First-principles data

gallium monoarsenide (GaAs), Sc on the Ga site, charge 0, atom: As with 3 Ga at 2.44 Å and 1 Sc at 2.60 Å, 2.6 Å from the defect by HSE06 ΔSCF on r2SCAN geometries (remark: such values missed their lab check; one k-point can split like atoms by about 0.3 eV) -> change in arsenic 3d binding energy from its perfect-crystal value -0.32 eV